Task: estimate the MS1 result for a neutral Mg-on-Hg antisite in rhombohedral ordered Mg0.5Hg0.5S (No. 166) (28-atom simulation cell, with respect to the elemental phases) (remark: doubtful: it includes the strain energy of another functional's geometry).
Answer: defect formation energy -0.94 eV

Q: What does LDA give for a neutral Sc interstitial in ScMnAsO (P4/nmm) (32-atom cell, from the pure elements) (remark: doubtful: it includes the strain energy of another functional's geometry)?
A: The defect formation energy is 0.22 eV.